First-principles data

gaseous Rh(MeCp)(C4H6), name: (butadiene)(methylcyclopentadienyl)rhodium by binary-encounter-Bethe (BEB) theory on Hartree-Fock orbitals with an ωB97M-V threshold (remark: not checked against measurements; Hartree-Fock's electronic state may differ from DFT's) -> total electron-impact ionization cross section at 50 eV 26.7 Å², total electron-impact ionization cross section at 70 eV 28.2 Å², total electron-impact ionization cross section at 100 eV 27.6 Å², total electron-impact ionization cross section at 200 eV 22.1 Å², total electron-impact ionization cross section at 500 eV 13.0 Å², total electron-impact ionization cross section at 1000 eV 7.93 Å²
unsupported 6-cation-layer ZrO2 (010) slab cleaved from the antipolar Pbca phase, orientation given for a 10.1 × 5.3 × 5.1 Å bulk cell, each surface carrying 5 adsorbed H2O per 51 Å² by r2SCAN+rVV10 (remark: not checked against measurements) -> mean bond length in cation layer 1 (counted from the surface, mean of both faces) 2.146 Å, mean bond length in cation layer 2 (counted from the surface, mean of both faces) 2.151 Å, mean bond length in cation layer 3 (counted from the surface, mean of both faces) 2.151 Å